First-principles data

tetragonal Pd7PbP2 in #139 (+1.2% (001) biaxial strain) was studied in r²SCAN (remark: doubtful), where its electronic density of states near the Fermi level (within about 0.2 eV) equals 0.431 states/eV per atom. Within r2SCAN+rVV10, rhombohedral MgNi4Ga3 in #166 is found to have an electronic density of states near the Fermi level (within about 0.2 eV) of 0.423 states/eV per atom. Within BEEF-vdW, cubic PtCo2 in #227 is found to have an electronic density of states near the Fermi level (within about 0.2 eV) of 1.483 states/eV per atom, a spin polarization near the Fermi level of -83.05 %, an isotropic shear modulus μ (Hill approximation) of 70.23 GPa, a VRH-averaged elastic modulus E of 188.4 GPa, a C11 of 270.7 GPa and a C12 of 161.8 GPa. Within r2SCAN-L, cubic Ba2PtNiO6 in #225 is found to have an electronic density of states near the Fermi level (within about 0.2 eV) of 0.503 states/eV per atom, a spin polarization near the Fermi level of -88.01 % and a max. atomic spin moment ms of 1.671 μ_B. Within optB86b-vdW, tetragonal RbSnTe2 in #140 is found to have an electronic density of states near the Fermi level (within about 0.2 eV) of 0.351 states/eV per atom. Within GGA-PBEsol, orthorhombic Ca2CeIr in #63 (remark: doubtful) is found to have an electronic density of states near the Fermi level (within about 0.2 eV) of 2.616 states/eV per atom. Within LAK, hexagonal TaTiSi in #189 is found to have an electronic density of states near the Fermi level (within about 0.2 eV) of 0.722 states/eV per atom. tetragonal SnTe2 in #140 was studied in GGA-PBEsol, where its electronic density of states near the Fermi level (within about 0.2 eV) equals 0.225 states/eV per atom, its isotropic shear modulus μ (Hill approximation) equals 15.81 GPa, its VRH-averaged elastic modulus E equals 42.43 GPa, its C11 equals 64.11 GPa, its C12 equals 54.04 GPa and its C13 equals 33.12 GPa.